First-principles data

1. RhAg8 (I4/mmm): r2SCAN elastic shear modulus 32 GPa, Young's modulus (Y) 89 GPa
2. ordered ZnGeAs1.5P0.5 (C2): r2SCAN elastic shear modulus 47 GPa, Young's modulus (Y) 115 GPa
3. YBe3As3 (R-3): r²SCAN+rVV10 elastic shear modulus 54 GPa, Young's modulus (Y) 133 GPa
4. Ru6Al5Ge (Cmmm): r²SCAN+rVV10 elastic shear modulus 123 GPa, Young's modulus (Y) 313 GPa
5. MoMn16Rh15Si16 (Cm): r2SCAN elastic shear modulus 72 GPa, Young's modulus (Y) 186 GPa
6. DyMn6Ge6 (P6/mmm): r2SCAN elastic shear modulus 97 GPa, Young's modulus (Y) 235 GPa
7. Ba2CuScO4 (P4/mmm): r²SCAN+U elastic shear modulus 37 GPa, Young's modulus (Y) 100 GPa
8. TaPtTe5 (Cmcm): r²SCAN+D4 elastic shear modulus 18 GPa, Young's modulus (Y) 46 GPa
9. Rh7MoSe36Cl24 (P1): r²SCAN+rVV10 elastic shear modulus 9 GPa, Young's modulus (Y) 23 GPa
10. Ca2Fe2O7 (Fd-3m): r2SCAN elastic shear modulus 99 GPa, Young's modulus (Y) 247 GPa
11. HfTiNbC3 (Imm2): r2SCAN elastic shear modulus 204 GPa, Young's modulus (Y) 490 GPa
12. AgSn2Se3 (C2/m): r²SCAN+rVV10 elastic shear modulus 22 GPa, Young's modulus (Y) 58 GPa
13. HoCuAl (P-62m): r2SCAN elastic shear modulus 46 GPa, Young's modulus (Y) 118 GPa
14. NiB12S11O54 (P1): r²SCAN+rVV10 elastic shear modulus 38 GPa, Young's modulus (Y) 87 GPa
15. LiCu2Zn2 (Cmcm): r2SCAN elastic shear modulus 36 GPa, Young's modulus (Y) 97 GPa
16. ordered Hg0.4Cd0.4Zn0.2Te (I-4m2): r2SCAN elastic shear modulus 15 GPa, Young's modulus (Y) 41 GPa
17. MnCoP2 (Pmc21): r2SCAN elastic shear modulus 127 GPa, Young's modulus (Y) 302 GPa
18. Hg3BeS4 (I-42m): PBEsol elastic shear modulus 23 GPa, Young's modulus (Y) 62 GPa
19. Ba2PbB6O12 (R-3): r2SCAN elastic shear modulus 20 GPa, Young's modulus (Y) 53 GPa
20. RuRh (P-6m2): r2SCAN elastic shear modulus 149 GPa, Young's modulus (Y) 385 GPa
21. Cu3WO6 (Pa-3): r2SCAN elastic shear modulus 58 GPa, Young's modulus (Y) 151 GPa
22. MnCo (P4/mmm): r2SCAN elastic shear modulus 89 GPa, Young's modulus (Y) 223 GPa
23. Gd3TlO (Pm-3m): r²SCAN+rVV10 elastic shear modulus 49 GPa, Young's modulus (Y) 123 GPa
24. MnPt5Sb (P4/mmm): r2SCAN elastic shear modulus 73 GPa, Young's modulus (Y) 194 GPa